PbSn5O12 (space group Cmmm, no. 65), wavelength: 355, thickness: 2000, diameter: 50, bias: 3, gap: HSE06, bands: semilocal by a photodiode's simulation (drift-diffusion, with HSE06's gap and AMSET on r2SCAN's bands) => photodiode bandwidth 10.37 GHz, quantum efficiency at 355 nm 100 %, bandwidth-efficiency product 10.37 GHz, saturation current density 662.0 A/cm²
Hg4ZnAs2Br4 (space group I-4, no. 82), wavelength: 355, thickness: 2000, diameter: 80, bias: 5, gap: HSE06, bands: semilocal by a photodiode's simulation (drift-diffusion, with HSE06's gap and AMSET on r2SCAN's bands) (remark: without piezoelectric scattering) => photodiode bandwidth 2.21 GHz, bandwidth-efficiency product 2.21 GHz, saturation current density 202.6 A/cm²
thortveitite-type In2Si2O7, wavelength: 248, thickness: 2000, diameter: 80, bias: 5, gap: HSE06, bands: semilocal by a photodiode's simulation (drift-diffusion, with HSE06's gap and AMSET on r2SCAN's bands) => photodiode bandwidth 0.57 GHz, quantum efficiency at 248 nm 90 %, bandwidth-efficiency product 0.51 GHz, saturation current density 133.2 A/cm²
Ga5P3Se3 (space group Pmm2, no. 25), wavelength: 430, thickness: 400, diameter: 20, bias: 0.8, gap: HSE06, bands: semilocal by a photodiode's simulation (drift-diffusion, with HSE06's gap and AMSET on r2SCAN's bands) => photodiode bandwidth 24.41 GHz, quantum efficiency at 430 nm 75 %, bandwidth-efficiency product 18.30 GHz, saturation current density 4639.8 A/cm²
CaLaAs2 (space group P6_3/mmc, no. 194), wavelength: 850, thickness: 1500, diameter: 20, bias: 2, gap: HSE06, bands: hse06 by a photodiode's simulation (drift-diffusion, with HSE06's gap and carriers and r2SCAN's spectrum) => photodiode bandwidth 1.92 GHz, quantum efficiency at 850 nm 41 %, bandwidth-efficiency product 0.79 GHz, saturation current density 440.4 A/cm²
Bi2SnS4 (space group R-3m, no. 166), wavelength: 940, thickness: 800, diameter: 10, bias: 2.8, gap: HSE06, bands: hse06 by a photodiode's simulation (drift-diffusion, with HSE06's gap and carriers and r2SCAN+rVV10's spectrum) => photodiode bandwidth 9.38 GHz, quantum efficiency at 940 nm 97 %, bandwidth-efficiency product 9.06 GHz, saturation current density 12769.2 A/cm²
In2Ga2AsP3 (space group C2, no. 5), wavelength: 670, thickness: 2000, diameter: 20, bias: 3, gap: HSE06, bands: semilocal by a photodiode's simulation (drift-diffusion, with HSE06's gap and AMSET on r2SCAN's bands) => photodiode bandwidth 34.45 GHz, quantum efficiency at 670 nm 99 %, bandwidth-efficiency product 34.10 GHz, saturation current density 4691.3 A/cm²
Ruddlesden–Popper Sr3Sn2O7 (space group Cmc2_1, no. 36), wavelength: 193, thickness: 2000, diameter: 80, bias: 5, gap: G0W0, bands: semilocal by a photodiode's simulation (drift-diffusion, with G0W0's gap and AMSET on r2SCAN's bands) => photodiode bandwidth 3.96 GHz, quantum efficiency at 193 nm 100 %, bandwidth-efficiency product 3.96 GHz, saturation current density 478.0 A/cm²